DFT results

Task: estimate the r2SCAN50+SOC result for Cu2HgSiS4 (I-42m).
Answer: calculated bandgap energy 4.2 eV

Task: estimate the HISS result for ordered In0.75Ga0.25As0.5P0.5 (Pmm2).
Answer: calculated bandgap energy 1.5 eV

Q: What does AM05 give for CdH5KNa2 (Immm) (in the KNa2MgH5 lattice)?
A: The calculated bandgap energy is 0.8 eV.

Q: What does HISS+SOC give for SSn6Te5 (P-3m1) (in the Pb6STe5 lattice)?
A: The calculated bandgap energy is 0.3 eV.

Q: What does HSE06 give for BaPdSi2 (R-3m)?
A: The calculated bandgap energy is 0.0 eV.

Q: What does HSE06 give for Au2CuNiSn2 (Immm) (+2.25% [001] uniaxial strain, lateral dimensions fixed)?
A: The calculated bandgap energy is 0.0 eV.

Task: estimate the r2SCAN result for Heusler Cu2InSc (Fm-3m) (+2% biaxial (001) strain at constant perpendicular cell length).
Answer: calculated bandgap energy 0.0 eV

Q: What does HISS give for HLaS2 (P2_1/m) (-1% [100] uniaxial strain)?
A: The calculated bandgap energy is 3.7 eV.